Zn4S2SeTe in Pm was studied in LDA, where its volume equals 21.5 Å³/atom.